- CsPdPtGe₂ (I4mm, #107): r2SCAN+rVV10 density 7.44 g/cm³, cohesive energy 4.12 eV/atom, states at Fermi level 0.43 per eV per atom
- Y₂MgCu₂ (P4/mbm, #127): r²SCAN density 5.07 g/cm³, energy above competing phases -13 meV/atom, cohesive energy 3.78 eV/atom, states at Fermi level 1.07 per eV per atom
- CuCr₂O₇ (C2/c, #15): r²SCAN density 3.01 g/cm³, energy above competing phases -3 meV/atom, cohesive energy 4.61 eV/atom
- KCu4Sn2 (R-3m): r²SCAN density 6.04 g/cm³, energy above competing phases 56 meV/atom, cohesive energy 3.33 eV/atom, states at Fermi level 0.25 per eV per atom
- beta-CoO₂H: r2SCAN+rVV10 density 5.08 g/cm³, energy above competing phases -21 meV/atom, cohesive energy 4.54 eV/atom; vs experiment: density = 4.931 g/cm³ (heterogenite, calculated from X-ray cell)
- WMoO6 (R3): r2SCAN+U density 5.82 g/cm³, energy above competing phases 19 meV/atom
- AcNpO₄ (C2/m, #12): r²SCAN density 9.94 g/cm³, energy above competing phases 8 meV/atom, cohesive energy 6.76 eV/atom
- Zn2SbI (I-42d): r2SCAN+D4 density 5.16 g/cm³, energy above competing phases 31 meV/atom